Computed values

Within PBE, NiAs2O6 (P-31m) (+2% biaxial strain in the (0001) plane) (remark: doubtful) is found to have a calculated band gap of 0.99 eV.

Within PBE+U, YMnF6 (P42/mcm) is found to have a lattice constant a of 4.996 Å and a lattice constant c of 7.965 Å.

Within LDA, In4Sb3N (P-43m) is found to have a density of states within about 0.2 eV of the Fermi level of 0.329 states/eV per atom.

Within PBEsol, LiBiCl6 (R-3) (-1% uniaxial strain along [0001]) is found to have a mean transverse strain of 0.429 %.

Within PBE+U, Ca3LuNiO6 (R-3c, No. 167) is found to have a largest spin moment on one atom of 1.440 μB.

Hf3W3Zr2C4 (P3m1, No. 156) ((0001) biaxial strain, ε_∥ = +3.6%, ε_⊥ = 0) was studied in PBEsol, where its calculated band gap equals 0.00 eV.

Within PBE, Y6Co2In (Immm) is found to have an energy of formation of -0.28 eV per atom.

YMn2Ge2C (P4/mmm, No. 123) was studied in PBE, where its volume equals 14.0 Å³ per atom.